Calculated properties

At the MACE-MPA-0 (machine-learned potential) level, Mn$_{2}$CoNi (space group C2/m, no. 12) shows an elastic Debye temperature of 429.0 K.
At the PET-OMat-S (machine-learned potential) level, Ni8InAu3Zn4 (space group Immm) shows an elastic Debye temperature of 293.1 K.
At the r²SCAN level, GdSbO$_{4}$ (space group P2/c, no. 13) shows an elastic Debye temperature of 446.7 K.
At the GGA-PBEsol level, RhPtGe2 (space group Pmn21) shows an elastic Debye temperature of 342.1 K.